## low-density amorphous InGaZnO4 (5.53 g/cm³), Ga atom (bonded to 4 O at 1.79 to 1.90 Å), melt-quench model no. 8, without defects
LAK on r2SCAN geometries results
remark: such values missed their lab check; a learned potential made the glass
nuclear quadrupole coupling constant C_Q of ⁷¹Ga: -15.5 MHz